Calculated properties

Calculations on a neutral Ni-on-Ti antisite in Sc2TiNi9 (P4/mmm) (48-atom cell) with r2SCAN meta-GGA yield a density of electronic states g(E) within roughly 0.4 eV on either side of the Fermi level of 0.671 states/eV per atom, a near-EF spin polarization of -53.21 %, a total magnetic moment per cell of 7.37 μ_B and a largest local spin magnetic moment μ_spin of 0.979 μ_B. Calculations on YScGe2O7 (C2) with HSE06 hybrid DFT yield a calculated widest DOS gap near the Fermi level EF of 6.012 eV and a calculated E_LUMO − E_HOMO of 6.012 eV. With PBEsol+DMFT, we obtain for the Al_{As} defect (site 2 of 2) in Cs2Mo3As3 (#187) (site fraction 1/12) a max. long-lived d moment (PM state) of 0.123 μ_B and a maximum equal-time d-shell moment of 1.777 μ_B. Calculations on O substituting for N in LaRh2B2N (I4/mmm) (1 in 5) with r²SCAN+D3(BJ)-ATM yield a ΔE_sub of -1.57 eV. Calculations on LiNbO3-type ZnGeO3 (R3c) with vdW-DF3-opt1 yield a calculated widest DOS gap near the Fermi level EF of 1.774 eV and a calculated E_LUMO − E_HOMO of 1.774 eV. With DFT (PBEsol), we obtain for the Pd_{As} defect in enargite Cu3AsS4 (site fraction 1/4) a density of electronic states g(E) within roughly 0.4 eV on either side of the Fermi level of 0.362 states/eV per atom. With r2SCAN meta-GGA, we obtain for a (0 0 1)-oriented surface of Ti2Rh (#139) (d_slab = 4.8 Å) a mean nearest-neighbour (NN) spacing of 2.577 Å, a height difference between the highest and lowest nuclei in the film of 2.822 Å and a shortest nearest-neighbor distance of 2.577 Å. With DFT-LDA, we obtain for P substituting for As (site 1 of 3) in In3Ga2AlAs6 (P1) (1 in 18) (remark: doubtful: it includes the strain energy of another functional's geometry) a ΔE_sub of -0.06 eV.